compound, space group, system, method, remark, result
MnNi4Ge, "C2/m, no. 12", -, HSEsol, -, electronic density of states near the Fermi level (within about 0.2 eV) 0.283 states/eV per atom; spin polarization around the Fermi energy -4.86 %; highest spin magnetic moment among all atomic sites 3.896 μB
Mg3RhCu2, -, "(110) film, thickness t ≈ 9 Å", DFT-PBEsol, doubtful, electronic density of states near the Fermi level (within about 0.2 eV) 0.640 states/eV per atom
HfTi2C2N, P3m1, -, DFT-PBEsol, -, electronic density of states near the Fermi level (within about 0.2 eV) 0.217 states/eV per atom; Voigt–Reuss–Hill shear modulus 201.3 GPa; Hill-averaged Young's modulus 481.9 GPa; second-order elastic constant C11 528.6 GPa; second-order elastic constant C12 134.3 GPa; second-order elastic constant C13 133.9 GPa
MgNiN, P4/mmm, "(110) surface, 6.6 Å film", DFT-HSE06, -, electronic density of states near the Fermi level (within about 0.2 eV) 0.152 states/eV per atom; spin polarization around the Fermi energy -91.12 %; highest spin magnetic moment among all atomic sites 0.857 μB
ScAuAg, -, "(110) film, thickness ≈ 7 Å, Cu substituted for the outermost Ag", HISS, -, electronic density of states near the Fermi level (within about 0.2 eV) 0.488 states/eV per atom
Ti2C (dititanium carbide), -, "(100) film, thickness ≈ 10 Å, Ta substituted for the outermost Ti", rMS-RPBEl, -, electronic density of states near the Fermi level (within about 0.2 eV) 0.705 states/eV per atom
RhPt4, "I4/m, no. 87", -, DFT (LDA), -, electronic density of states near the Fermi level (within about 0.2 eV) 1.911 states/eV per atom
(1 1 0)-oriented CoNiCu3 surface, "I4mm, no. 107", film thickness 3.5 Å, r²SCAN+rVV10, -, electronic density of states near the Fermi level (within about 0.2 eV) 0.718 states/eV per atom; spin polarization around the Fermi energy -54.66 %; highest spin magnetic moment among all atomic sites 2.055 μB
Fe2Al, "P-3m1, no. 164", -, OFR2, -, electronic density of states near the Fermi level (within about 0.2 eV) 0.477 states/eV per atom; mean Fermi speed 5.046 10⁵ m/s; spin polarization around the Fermi energy -15.09 %; highest spin magnetic moment among all atomic sites 2.232 μB
TiNbMo5, Fmm2, "(100) surface, 7.9 Å film", HISS, -, electronic density of states near the Fermi level (within about 0.2 eV) 0.733 states/eV per atom
(1 0 0)-oriented ZrMoGe surface, "Pnma, no. 62", film thickness 14.0 Å, SCAN+rVV10, -, electronic density of states near the Fermi level (within about 0.2 eV) 0.545 states/eV per atom
(1 1 0)-oriented TiRu2Pt2Al3 surface, "P4mm, no. 99", film thickness 6.5 Å, DFT-HSE06, -, electronic density of states near the Fermi level (within about 0.2 eV) 0.280 states/eV per atom
(1 0 0)-oriented Nb3MoCN2 surface, "Immm, no. 71", film thickness 8.7 Å, HISS, -, electronic density of states near the Fermi level (within about 0.2 eV) 0.333 states/eV per atom
CaPtZn3, -, "(110) film, film thickness ca. 10 Å, Miller indices {112} in the underlying tetragonal lattice, Li substitution at the outermost Ca positions", DFT-PBEsol, -, electronic density of states near the Fermi level (within about 0.2 eV) 0.370 states/eV per atom
Nb2CN, "P6_3/mmc, no. 194", -, r²SCAN+SOC, -, electronic density of states near the Fermi level (within about 0.2 eV) 0.355 states/eV per atom
TiTaWAl, -, "(110) film, about 12 Å thick", DFT-HSE06, -, electronic density of states near the Fermi level (within about 0.2 eV) 0.485 states/eV per atom
(0 0 1)-oriented Sc2W2C3 surface, "C2/m, no. 12", film thickness 15.5 Å, HSE12, -, electronic density of states near the Fermi level (within about 0.2 eV) 0.267 states/eV per atom
Hf2NbC3, "P-3m1, no. 164", -, vdW-DF3-opt2, -, electronic density of states near the Fermi level (within about 0.2 eV) 0.270 states/eV per atom
(1 0 0)-oriented EuCuOSe surface, "P4/nmm, no. 129", film thickness 5.9 Å, DFT-r2SCAN, -, electronic density of states near the Fermi level (within about 0.2 eV) 0.778 states/eV per atom; spin polarization around the Fermi energy 71.43 %; highest spin magnetic moment among all atomic sites 6.266 μB
(0 0 1)-oriented RhPt2Pd8 surface, "C2/m, no. 12", film thickness 17.7 Å, BLYP, -, electronic density of states near the Fermi level (within about 0.2 eV) 1.995 states/eV per atom
(11-20)-oriented SrNiGe2 surface, "R-3m, no. 166", film thickness 6.0 Å, DFT-r2SCAN, doubtful, electronic density of states near the Fermi level (within about 0.2 eV) 0.540 states/eV per atom
MgVN2, "R-3m, no. 166", -, r²SCAN+D3(BJ)-ATM, -, electronic density of states near the Fermi level (within about 0.2 eV) 0.217 states/eV per atom; mean Fermi speed 2.111 10⁵ m/s; spin polarization around the Fermi energy 70.97 %; highest spin magnetic moment among all atomic sites 0.894 μB
Ca5RhPd4, P4/mmm, "(101) surface, 10.3 Å film", rev-vdW-DF2, -, electronic density of states near the Fermi level (within about 0.2 eV) 0.423 states/eV per atom
(1 0 0)-oriented LiFeO3 surface, "Pnna, no. 52", film thickness 7.1 Å, DFT-PBEsol, not the ground state, electronic density of states near the Fermi level (within about 0.2 eV) 0.348 states/eV per atom; spin polarization around the Fermi energy -76.99 %; highest spin magnetic moment among all atomic sites 1.870 μB
Cu5Si (pentacopper silicide), "P-62m, no. 189", -, DFT (LDA), -, electronic density of states near the Fermi level (within about 0.2 eV) 0.315 states/eV per atom
(1 0 1)-oriented CoNi5 surface, "P4/mmm, no. 123", film thickness 9.5 Å, DFT-PBEsol, -, electronic density of states near the Fermi level (within about 0.2 eV) 1.420 states/eV per atom; spin polarization around the Fermi energy -78.58 %; highest spin magnetic moment among all atomic sites 1.861 μB
(1 0 0)-oriented SrMnPdAs2 surface, "I-4m2, no. 119", film thickness 6.2 Å, DFT-HSE06, -, electronic density of states near the Fermi level (within about 0.2 eV) 0.346 states/eV per atom; spin polarization around the Fermi energy 28.40 %; highest spin magnetic moment among all atomic sites 4.041 μB
(1 1 0)-oriented VMo surface, "Fd-3m, no. 227", film thickness 12.9 Å, DFT-r2SCAN, -, electronic density of states near the Fermi level (within about 0.2 eV) 0.951 states/eV per atom
CaPtH4, -, "(001) film, ≈10-Å-thick layer with the outermost H substituted by Br, indices in the ordered crystal's lattice basis", TM, -, electronic density of states near the Fermi level (within about 0.2 eV) 0.214 states/eV per atom
Sc4HfAl2, "R-3m, no. 166", -, DFT (LDA), -, electronic density of states near the Fermi level (within about 0.2 eV) 1.190 states/eV per atom
(1 0 0)-oriented PtCu3 surface, "I4/mmm, no. 139", film thickness 9.3 Å, GAM, doubtful, electronic density of states near the Fermi level (within about 0.2 eV) 0.253 states/eV per atom
(1 0 0)-oriented BaPt2Al2 surface, "P4/nmm, no. 129", film thickness 6.6 Å, DFT-PBEsol, doubtful, electronic density of states near the Fermi level (within about 0.2 eV) 0.394 states/eV per atom